{"formula": "rhombohedral intermetallic BaPd2Ga", "sg": "R-3m", "case": "(11-20) surface, 6.6-Å-thick slab", "xc": "HSEsol+SOC", "remark": "doubtful: it includes the strain energy of another functional's geometry", "surface energy γ [J m-2]": 0.9}
{"formula": "tetragonal intermetallic IrNiSn4", "sg": "P4/mmm", "case": "(1 0 1) surface, 10.9-Å-thick slab", "xc": "vdW-DF-C09", "remark": "doubtful: it includes the strain energy of another functional's geometry", "surface energy γ [J m-2]": 0.9}
{"formula": "tetragonal intermetallic Sc5Ru4Au", "sg": "P4/mmm", "case": "(1 1 0) surface, 4.5-Å-thick slab", "xc": "r²SCAN-L", "remark": "doubtful: it includes the strain energy of another functional's geometry", "surface energy γ [J m-2]": 1.7}
{"formula": "Ti2As", "sg": "I4/mmm", "case": "(001) surface, 21.1 Å film", "xc": "LDA", "remark": "doubtful: it includes the strain energy of another functional's geometry", "surface energy γ [J m-2]": 1.7}